First-principles data

compound & symmetry & case & theory & remark & result \\
\hline
RhDySi & Pnma, orthorhombic & - & PBE & - & volume per atom 18 Å3/atom \\
Ba2CdO3 & Pnma & - & r²SCAN & - & formation energy per atom -2.3 eV atom⁻¹ \\
inverse perovskite Ba3GeO & Pnma, orthorhombic & - & r2SCAN+rVV10 & - & formation energy per atom -1.6 eV atom⁻¹ \\
TlCuZrSe3 & Cmcm & - & HSE06 & - & calculated minimum vertical gap between the valence and conduction bands 1.09 eV \\
Bi2Ir & Pbcn, orthorhombic & - & r²SCAN & - & net spin moment 0.0 μB per atom \\
ReMnNdO6 & Pna2_1, orthorhombic & - & r2SCAN+U & - & volume per atom 12 Å3/atom \\
Rb2SrO4He & I-42d, tetragonal & - & DD-r2SCANH with spin-orbit coupling & - & excess of the smallest direct bandgap over the fundamental bandgap at the DD-r2SCANH level 0.11 eV \\
CrTiO5H3 & Cm, monoclinic & - & r2SCAN+rVV10 & - & net spin moment 0.0 μB per atom \\
NiNbB & Pnma, orthorhombic & - & a learned potential, quasi-harmonic to first order, on a structure that the potential relaxed and DFT didn't & - & coefficient of linear thermal expansion parallel to c at 300 K (machine learning force field) 8.3 ppm/°C \\
AlTlSi2Te6 & P1, triclinic & - & HSE06 with spin-orbit coupling & - & calculated bandgap 1.8 eV \\
In2Zn2BaN4 & C2/m, monoclinic & - & HSE06 & - & calculated minimum vertical gap between the valence and conduction bands 1.24 eV \\
MnCa4O5 & R-3m, rhombohedral & - & HSE06 & - & calculated bandgap 4.3 eV \\
CoMnSc & Imma, orthorhombic & transition: Curie & PBE force theorem, mean field & - & mean-field T_C from force-theorem exchange parameters 749 K \\
SnPd4Tm2Sb & R-3m, rhombohedral & - & PBE & - & volume per atom 19 Å3/atom \\
bismuth cobaltite & Pcca, orthorhombic & - & r2SCAN+U & - & formation energy per atom -1.2 eV atom⁻¹ \\
SnMnCs2Cl6 & Fm-3m, cubic & - & r²SCAN & - & volume per atom 30 Å3/atom \\
PuNa2F8 & I4/mmm, tetragonal & - & r²SCAN & - & calculated bandgap 0.8 eV \\
Be3P2 & I-42d & - & diffusion Monte Carlo on cohesion (with LDA's fixed nodes, against r2SCAN) & - & DMC correction to the cohesive energy -0.31 eV atom⁻¹ \\
VNiKF5 & C2/m, monoclinic & - & r2SCAN+rVV10 & - & volumetric mass density 4.00 g/cm3; decomposition energy (negative if stable) 132 meV atom⁻¹; E_coh per atom 4.67 eV atom⁻¹ \\
Y3Eu3O2N4 & P4/mmm, tetragonal & - & r²SCAN & the magnetic order is undecided & net spin moment 0.0 μB per atom \\
ordered Ga1.5Al1.5O3N & R-3m, rhombohedral & - & r²SCAN & - & volume per atom 10 Å3/atom \\
Pt5B4 & Cmcm, orthorhombic & - & PBE & - & modulus of elasticity in shear 65 GPa; elastic modulus 174 GPa \\
TlAgO2 & R-3m & - & r2SCAN+rVV10 & - & net spin moment 0.0 μB per atom \\
AuBaH3 & P4/mbm, tetragonal & - & r²SCAN & - & volume per atom 14 Å3/atom \\